Calculated properties

transition-state theory on optB88-vdW//r2SCAN+rVV10 run on pristine Ru(0001), reaction Hf(OtBu)4 → Hf(OtBu)3* + OtBu* (Hf(OtBu)4 = tetrakis(tert-butoxo)hafnium), surface cell area 1.57 nm², p = 10 Pa (remark: r2SCAN+rVV10 missed its lab check on sticking probabilities; a lower path may exist; crowded by its periodic images; the saddle may be that of another motion) finished: log10 of the net rate per site in s⁻¹, ignoring competing reactions (150 °C) = 4.0, log10 of the net rate per site in s⁻¹, ignoring competing reactions (250 °C) = 3.8, log10 of the net rate per site in s⁻¹, ignoring competing reactions (350 °C) = 3.6, log10 of the net rate per site in s⁻¹, ignoring competing reactions (450 °C) = 1.7
r2SCAN+rVV10 run on 5-atom Au cluster on α-cristobalite SiO2(101) at 4.9 F nm⁻², energetically preferred 3D or upright adsorption geometry finished: shortest Au-Au distance within the cluster = 2.57 Å, shortest distance to a surface F atom = 2.78 Å, net Bader charge on the cluster = 0.07 e, net Hirshfeld spin moment on the cluster = 1.0 μB, adhesion energy against the free cluster frozen in this shape (positive if bound) = 0.77 eV
a collision-limit estimate on PBE0-D3(BJ) run on the gas-phase reaction Bi(NiPr2)3 → Bi(NiPr2)2 + NiPr2 (remark: not checked against measurements) finished: log10 of an upper bound on the high-pressure rate constant in s⁻¹ (200 °C) = 5.4, log10 of an upper bound on the high-pressure rate constant in s⁻¹ (300 °C) = 8.2, log10 of an upper bound on the high-pressure rate constant in s⁻¹ (400 °C) = 10.2
DFT-r2SCAN run on normal spinel Al2MgO4, interstitial chlorine atom (remark: this charge state isn't settled) finished: Bader charge of the Cl atom (defect charge +3) = 0.55 e
r2SCAN+rVV10 with PBEsol's Born charges and ε∞ run on Al-doped rutile TiO2 with 2 Al replacing Ti and 1 O vacancy per 16 formula units, 1 SQS, zero stress, SG Cm, ideal rutile axes a ≤ b, single domain, 0 K, const. strain (remark: this method missed its lab check; the cell is polar, so this may be a frozen ferroelectric's response; undoped rutile TiO2 comes out much too soft) finished: permittivity between fields of ±1 MV/cm (along c) = 148, polarization induced by 1 MV/cm (along c, in the stiffer sense) = 12.19 μC/cm², energy density stored at 1 MV/cm (along c, in the stiffer sense) = 5.64 J/cm³, polarization induced by 1 MV/cm (along c, in the softer sense) = 13.81 μC/cm², energy density stored at 1 MV/cm (along c, in the softer sense) = 6.51 J/cm³
transition-state theory on PBEsol with r2SCAN+rVV10's prefactor run on single Cu atom adsorbed on a pseudomorphic Mo bilayer on W(110) (remark: not checked against measurements; the added element's arrangement is assumed) finished: rate per path of hopping in the easiest direction (25 °C) = 3.9e+07 s⁻¹, rate per path of hopping in the easiest direction (100 °C) = 3e+08 s⁻¹, rate per path of hopping in the easiest direction (250 °C) = 3e+09 s⁻¹, rate per path of hopping in the easiest direction (400 °C) = 1.1e+10 s⁻¹
DFT-r2SCAN run on titanium silicide TiSi2 (space group Fddd), freestanding 1.24-nm-thick (111)-oriented thin film, 20-atomic-layer slab, Si termination on both sides, each truncated 0.28 Å above the underlying Si layer, axes chosen so that a < b < c (remark: partly reconstructed from the ideal cut) finished: density of states at the Fermi level = 0.430 states/(eV atom)
r2SCAN+rVV10 + transition-state theory with a kT/h prefactor run on SiO2 on Si(001), Si dangling bond (backed by three Si, a model of the Pb1 centre) near the interface, 0.6 Å into the Si from interface 2, total charge 0, reaction: Si-H + HCl → Si-Cl + H2 (remark: one path at one site in one model; not checked against measurements) finished: log10 of the zero-point-corrected forward rate per second (at 125 °C) = 0.8, log10 of the zero-point-corrected forward rate per second (at 400 °C) = 6.0, log10 of the zero-point-corrected reverse rate per second (at 125 °C) = -8.0, log10 of the zero-point-corrected reverse rate per second (at 400 °C) = 0.8
TASK on r2SCAN+rVV10 geometries run on orthorhombic (Pca2_1) HfO2(001) ferroelectric capacitor with Pt(111) electrodes at zero bias, single-domain film of 8 cation layers, sharp interfaces, fcc Pt electrodes strained to the film lattice, P relative to cubic fluorite (remark: not checked against measurements; the electrode is strained by up to 6.2%; an electrode reconstructed) finished: out-of-plane electric field in the film (negative if it opposes the polarization) = 1.6 MV/cm
ωB97M-V//ωB97X-D3(BJ) run on gas-phase dissociation ZnEt2(AsH3)⁻ → ZnEt(AsH3)⁻ (as loosely held pieces) + C2H5 (remark: not checked against measurements; the ion is at best metastable) finished: dissociation energy at 0 K = 1.69 eV
DD-PBE0 run on interstitial H in amorphous In-Zn-O with an In/Zn atomic ratio of 2/1, mean of the samples (remark: a learned potential made the glass; not checked against measurements; some of its traps are shallow in r2SCAN, and may ionise in a larger cell) finished: transition level below conduction band (+1/-1, between each charge's most stable site) = -0.58 eV
r2SCAN+rVV10//PBE0-D3(BJ) run on gas-phase reaction SiH3F → SiHF + H2 (remark: not checked against measurements) finished: reaction enthalpy at 298 K = 218.4 kJ/mol
r2SCAN on HSE06 geometries run on baddeleyite-type HfO2, complex of a substitutional aluminum impurity at the hafnium site and the oxygen vacancy, charge +2, spin 1/2, on the O site with 3 Hf at a mean 2.08 Å, about C1 symmetry, nucleus: Hf with 7 O at 2.03 to 2.26 Å, 4.32 Å from the atom with the most spin (remark: the isotropic part lacks core polarization) finished: isotropic ¹⁷⁷Hf hyperfine coupling a = 6.34 MHz, axial ¹⁷⁷Hf hyperfine coupling b (A∥ = a + 2b) = 1.69 MHz
r2SCAN-D4//ωB97X-D3(BJ) run on gas-phase dissociative ionization e⁻ + InMe2(Me-amd) → InMe2 + Me-amd⁺ (rearranged) + 2 e⁻, Me-amd: N,N'-dimethylacetamidinato (remark: not checked against measurements) finished: thermochemical threshold energy at 0 K = 11.65 eV
DFT-r2SCAN run on amorphous InGaZnO4 of low density (4.75 g/cm³), In atom (bonded to 5 O and 1 H; to 5 O without the defect; 2.04 Å from the defect) at an O vacancy holding two H (charge 0; as two H on metals; the missing O was bonded to 2 In and 1 Ga; nearest metals Ga at 1.7 Å, In at 2.0 Å, In at 2.4 Å, Ga at 3.3 Å and Zn at 3.8 Å) (remark: such values missed their lab check, which had only other elements; a learned potential made the glass; the sign means little, as η is near 1) finished: quadrupole coupling C_Q of ¹¹⁵In = 142 MHz, field-gradient asymmetry η = 0.95
DFT (LDA) run on GaN (wurtzite), Hf content 12.5% of cation sites, compensating cation vacancies 4.17% of cation sites, stress-free, Ga40Hf6N48 SQS supercell, one configuration (remark: not checked against measurements) finished: lattice constant a = 3.211 Å, lattice constant c = 5.118 Å